When a Cl atom (bonded to Hf, and to In of the surface) of intact adsorbed HfCl4 on bare In0.5Ga0.5As(110) (coverage 0.69 per nm²) is calculated with r2SCAN+rVV10 (remark: the alloy is an ordered stand-in), the bond length Cl-Hf is 2.41 Å, the bond length Cl-In (to the surface) is 2.83 Å and the height above the adsorbate-free surface's top heavy atom is 1.7 Å.
We ran r2SCAN+rVV10 on a Cl atom (bonded to Hf, and to Zr of the surface; accepting an H bond from O; one of 2 alike) of intact adsorbed HfCp2Cl2 on hydroxylated monoclinic ZrO2(-111), with 4.5 bridging OH per nm² (coverage 0.75 per nm²) (remark: partly dissociated, with a bond stretched by over 18%; at best metastable, as a reacted form is lower; a bond of the surface opens) and found that its bond length Cl-Hf is 2.62 Å, its bond length Cl-Zr (to the surface) is 2.78 Å, its hydrogen-bond length from H to its acceptor (accepted from O) is 2.59 Å and its height above the adsorbate-free surface's top heavy atom is 0.8 Å.